crystal	theory	shortest film–substrate distance [angstrom]	dipole potential step across the interface [eV]
cubic HfRu(100) deposited on tetragonal BaS3(001)	r²SCAN+rVV10	2.55	0.0204
tetragonal Ta2B(101) deposited on α-SrTa2O6(100)	r²SCAN+rVV10	2.05	0.350
monoclinic NbAs2(10-1) deposited on tetragonal Cu2CdGeSe4(103)	r²SCAN+rVV10	2.38	-0.107
I41/amd Sn(100) on R-3m CuAlO2(11-20)	r²SCAN+rVV10	2.48	0.196
fcc Cu(111) deposited on monoclinic PbTi3O7(001)	r²SCAN+rVV10	1.99	0.130
Fm-3m YP(100) on F-43m BeSe(110)	r²SCAN+rVV10	2.28	-0.404
Fm-3m CoSi2(111) on R-3m Bi2Te3(0001)	r²SCAN+rVV10	2.67	0.732
hexagonal PtSb(10-10) deposited on tetragonal Cu2S(100)	r²SCAN+rVV10	2.59	-0.643